DFT results

r²SCAN+D3(BJ) gives trigonal selenium [P3_221] a Hill-averaged shear modulus G_H of 10.92 GPa, a VRH-averaged elastic modulus E of 27.57 GPa, an elastic stiffness constant C11 of 20.72 GPa, an elastic stiffness constant C12 of 7.60 GPa and an elastic stiffness constant C13 of 19.72 GPa. Experiment gives Se (P3221) a shear modulus of 9.2 GPa (hexagonal, 300 K, Voigt-Reuss-Hill average of measured single-crystal constants), a Young's modulus of 24 GPa, a C11 of 18.7 GPa (hexagonal, single crystal, 300 K), a C12 of 7.1 GPa (hexagonal, single crystal, 300 K) and a C13 of 25.2 GPa (trigonal, single crystal, 298 K).
PET-OMat-S (machine-learned potential) gives BaCrSe3 [Pm-3m] (remark: not the ground state) a Hill-averaged shear modulus G_H of 9.72 GPa, a VRH-averaged elastic modulus E of 27.33 GPa, an elastic stiffness constant C11 of 61.93 GPa, an elastic stiffness constant C12 of 41.82 GPa, an elastic stiffness constant C44 of 9.50 GPa and a Voigt-Reuss-Hill Poisson ratio ν_VRH of 0.406.
MACE-MPA-0 (machine-learned potential) predicts that monoclinic Fe9Al2Ga [C2/c] has a Hill-averaged shear modulus G_H of 67.19 GPa, a VRH-averaged elastic modulus E of 178.2 GPa, a largest normal-mode wavenumber at the simulation cell's Brillouin-zone center of 343.7 1/cm, an energy relative to the ordered Immm structure of -0.097 meV per atom, a Voigt-Reuss-Hill Poisson ratio ν_VRH of 0.326 and a longitudinal sound speed in the polycrystalline material of 6.044 km/s.
LDA gives wurtzite cadmium sulfide [P6_3mc] a Hill-averaged shear modulus G_H of 17.21 GPa, a VRH-averaged elastic modulus E of 48.00 GPa, an elastic stiffness constant C11 of 99.38 GPa, an elastic stiffness constant C12 of 67.96 GPa and an elastic stiffness constant C13 of 58.65 GPa. Experimentally, it has a shear modulus of 15 GPa (hexagonal, 293 K, polycrystal average from single-crystal data), a Young's modulus of 42 GPa (hexagonal, 293 K, polycrystal average from single-crystal data), a C11 of 84.3 GPa (wurtzite), a C12 of 54 GPa (greenockite, single crystal, 298 K) and a C13 of 46.2 GPa (hexagonal, single crystal).
MACE-MPA-0 (machine-learned potential) gives trigonal HfZr2S6 [P-3m1] a Hill-averaged shear modulus G_H of 58.33 GPa, a VRH-averaged elastic modulus E of 142.2 GPa, an elastic stiffness constant C11 of 271.5 GPa, an elastic stiffness constant C12 of 50.08 GPa, an elastic stiffness constant C13 of 8.11 GPa and an elastic stiffness constant C33 of 137.8 GPa.
MACE-MPA-0 (machine-learned potential) gives monoclinic Ni3PtCu4 [P2/m] a Hill-averaged shear modulus G_H of 69.17 GPa, a VRH-averaged elastic modulus E of 182.3 GPa, a Voigt-Reuss-Hill Poisson ratio ν_VRH of 0.318, a longitudinal sound speed in the polycrystalline material of 4.918 km/s, a transverse acoustic velocity v_T in polycrystalline form of 2.541 km/s and a Debye temperature from elastic constants of 368.7 K.
PET-OMAD-S (machine-learned potential) predicts that rhombohedral Pb2MgSnTe4 [R3m] has a Hill-averaged shear modulus G_H of 21.31 GPa, a VRH-averaged elastic modulus E of 54.63 GPa, an elastic stiffness constant C11 of 66.35 GPa, an elastic stiffness constant C12 of 23.68 GPa, an elastic stiffness constant C13 of 33.54 GPa and an elastic stiffness constant C33 of 61.24 GPa.
MACE-MPA-0 (machine-learned potential) predicts that orthorhombic Ca4O2TeSe [Amm2] has a Hill-averaged shear modulus G_H of 13.63 GPa, a VRH-averaged elastic modulus E of 37.49 GPa, a Voigt-Reuss-Hill Poisson ratio ν_VRH of 0.375, a longitudinal sound speed in the polycrystalline material of 4.353 km/s, a transverse acoustic velocity v_T in polycrystalline form of 1.946 km/s and a Debye temperature from elastic constants of 229.8 K.
PET-OMat-S (machine-learned potential) predicts that tetragonal Hf2NbGa2 [P4/mbm] has a Hill-averaged shear modulus G_H of 69.36 GPa, a VRH-averaged elastic modulus E of 176.9 GPa, an elastic stiffness constant C11 of 222.6 GPa, an elastic stiffness constant C12 of 84.51 GPa, an elastic stiffness constant C13 of 102.0 GPa and an elastic stiffness constant C33 of 167.4 GPa.
MACE-MPA-0 (machine-learned potential) gives monoclinic Ni4AuIn [C2/m] a Hill-averaged shear modulus G_H of 45.78 GPa, a VRH-averaged elastic modulus E of 123.6 GPa, a Voigt-Reuss-Hill Poisson ratio ν_VRH of 0.350, a longitudinal sound speed in the polycrystalline material of 4.218 km/s, a transverse acoustic velocity v_T in polycrystalline form of 2.028 km/s and a Debye temperature from elastic constants of 284.5 K.
PET-OMAD-S (machine-learned potential) gives orthorhombic CuGe2P3 [Imm2] a Hill-averaged shear modulus G_H of 40.62 GPa, a VRH-averaged elastic modulus E of 105.5 GPa, a Voigt-Reuss-Hill Poisson ratio ν_VRH of 0.298, a longitudinal sound speed in the polycrystalline material of 5.666 km/s, a transverse acoustic velocity v_T in polycrystalline form of 3.037 km/s and a Debye temperature from elastic constants of 378.7 K. Experiment gives CuGe2P3 (phase not stated) a Debye temperature of 429 K (from elastic constants).
PET-OMat-S (machine-learned potential) predicts that monoclinic Ir2Co2PdAl5 [C2/m] has a Hill-averaged shear modulus G_H of 56.44 GPa, a VRH-averaged elastic modulus E of 153.5 GPa, a Voigt-Reuss-Hill Poisson ratio ν_VRH of 0.359, a longitudinal sound speed in the polycrystalline material of 5.238 km/s, a transverse acoustic velocity v_T in polycrystalline form of 2.453 km/s and a Debye temperature from elastic constants of 348.2 K.
r²SCAN+D3(BJ) gives C18H12N2Se2 [P-1] (remark: doubtful: it relaxed to a cell whose proportions differ from the given one's by over 8%) a Hill-averaged shear modulus G_H of 5.78 GPa, a VRH-averaged elastic modulus E of 15.13 GPa and a Voigt-Reuss-Hill Poisson ratio ν_VRH of 0.308.
PBEsol predicts that trigonal BaSnV2O8 [P-3m1] has a Hill-averaged shear modulus G_H of 25.84 GPa, a VRH-averaged elastic modulus E of 69.20 GPa, an elastic stiffness constant C11 of 132.1 GPa, an elastic stiffness constant C12 of 68.05 GPa and an elastic stiffness constant C13 of 40.84 GPa.
MACE-MPA-0 (machine-learned potential) predicts that tetragonal BaSrTa2O6 [P4/mmm] has a Hill-averaged shear modulus G_H of 71.33 GPa, a VRH-averaged elastic modulus E of 187.9 GPa, an elastic stiffness constant C11 of 321.2 GPa, an elastic stiffness constant C12 of 97.05 GPa, an elastic stiffness constant C13 of 95.61 GPa and an elastic stiffness constant C33 of 320.4 GPa.
PET-OMat-S (machine-learned potential) gives monoclinic Sr2CdGeN [P2_1/m] a Hill-averaged shear modulus G_H of 22.21 GPa, a VRH-averaged elastic modulus E of 56.59 GPa, a Voigt-Reuss-Hill Poisson ratio ν_VRH of 0.274, a longitudinal sound speed in the polycrystalline material of 3.841 km/s, a transverse acoustic velocity v_T in polycrystalline form of 2.143 km/s and a Debye temperature from elastic constants of 240.7 K.